Computed values

With r²SCAN, we obtain for Mn₅Ga₂Si (Cmcm) a shear modulus of 70 GPa and a Young's modulus of 169 GPa.

With r²SCAN, we obtain for Ni₅SiB (P4/nbm) a shear modulus of 86 GPa and a Young's modulus of 230 GPa.

With r²SCAN, we obtain for ScZr₃N₄ (Pm3̄m) a shear modulus of 170 GPa and a Young's modulus of 418 GPa.

With r²SCAN, we obtain for AgSi₂₉N₄₀ (P1) a shear modulus of 116 GPa and a Young's modulus of 299 GPa.

Calculations on CaCu2Ga2 (P4/nmm) with r²SCAN yield a shear modulus of 27 GPa and a Young's modulus of 72 GPa.

With r²SCAN, we obtain for AgCuHgGeS₄ (I4̄) a shear modulus of 21 GPa and a Young's modulus of 56 GPa.

With r²SCAN, we obtain for Li₄Pr₃Sn₄ (Immm) a shear modulus of 38 GPa and a Young's modulus of 91 GPa.

Calculations on La₂Al₂Sn (Cmcm) with r²SCAN yield a shear modulus of 40 GPa and a Young's modulus of 99 GPa.

Calculations on Li2MgSnS4 (Pmn21) with r²SCAN+rVV10 yield a shear modulus of 17 GPa and a Young's modulus of 44 GPa.

With r²SCAN, we obtain for Rh₇Te₁₀ (P1̄) a shear modulus of 37 GPa and a Young's modulus of 96 GPa.

With r²SCAN, we obtain for 1T-TaS₂ a shear modulus of 25 GPa and a Young's modulus of 61 GPa.

Calculations on Th₅BSb₄ (I4/m) with r²SCAN+rVV10 yield a shear modulus of 42 GPa and a Young's modulus of 109 GPa.

Calculations on CrVO4-type VPO₄ (Cmcm) with r²SCAN+U+rVV10 yield a shear modulus of 70 GPa and a Young's modulus of 177 GPa.

With r²SCAN, we obtain for CuAl2-type Ta₂Ni a shear modulus of 99 GPa and a Young's modulus of 261 GPa.

Calculations on KNaTiO₃ (C2/c) with r²SCAN+rVV10 yield a shear modulus of 32 GPa and a Young's modulus of 83 GPa.

With r²SCAN+rVV10, we obtain for GeSb₄S₈ (F4̄3m) a shear modulus of 5 GPa and a Young's modulus of 14 GPa.